monoclinic zirconia in P21/c, #14, Nb at the Zr position adjacent to interstitial F, charge -2, spin 1, about C1 symmetry, nucleus: Zr with 7 O at 2.08 to 2.25 Å, 3.51 Å from the atom with the most spin
functional: PBEsol on HSE06 geometries
remark: hardly checked against measurements for such a metal; the isotropic part is numerically unsure by about 3 MHz; the isotropic part lacks core polarization
isotropic ⁹¹Zr hyperfine coupling a: -4.62 MHz

HZO in Pc, #7, Pt at the Hf position, polar orthorhombic phase, Hf and Zr in alternate (001) planes, charge -1, spin 1/2, about C1 symmetry, nucleus: Zr with 7 O at 2.03 to 2.28 Å, 3.22 Å from the atom with the most spin
functional: DD-PBE0 on HSE06 geometries
remark: hardly checked against measurements for such a metal; the isotropic part is numerically unsure by about 3 MHz; the isotropic part lacks core polarization
isotropic ⁹¹Zr hyperfine coupling a: 3.06 MHz